With HSE06+D3, we obtain for orthorhombic CaIn2Se4 (No. 62) a calculated least direct gap of 1.73 eV, a calculated band gap with spin-orbit coupling of 1.59 eV, a density of 5.88 g/cm³ and an energy above competing phases of 0 meV/atom.
With DFT (r2SCAN), we obtain for tetragonal SrNd2Ga2O7 (No. 136) a bulk modulus of 161 GPa.
Calculations on tetragonal Ti6C5O (No. 123) with DFT (r2SCAN) yield a net moment of 0.00 μB/atom.
With DD-r²SCANH with spin-orbit coupling, we obtain for tetragonal CaSnAs2 (No. 122) an excess of the least direct gap over the band gap by DD-r2SCANH of 0.00 eV.
Calculations on a (30-1)-oriented surface of monoclinic Pd5Pb3 (No. 13) with DFT (r2SCAN) yield a work function of 4.38 eV.
With r²SCAN+rVV10, we obtain for hexagonal CdZn3 (No. 194) a volume of 16.4 Å³/atom.
Calculations on rhombohedral Mg2Mn3O8 (No. 166) with DFT (r2SCAN) yield a net moment of 0.00 μB/atom.
Calculations on Li3NbS4 (I41/amd) with r²SCAN+rVV10 yield a volume of 16.9 Å³/atom.